Computed values

formula  space group  theory  elastic constant C13 [GPa]  elastic constant C33 [GPa]  elastic constant C44 [GPa]  Poisson's ratio from the Hill-averaged bulk and shear moduli  speed of sound (longitudinal, polycrystalline) [km/s]  speed of sound (shear waves, polycrystal) [km/s]
Sc2SbTe  P4/mmm  r2SCAN meta-GGA  22.06  166.9  28.77  0.252  4.747  2.735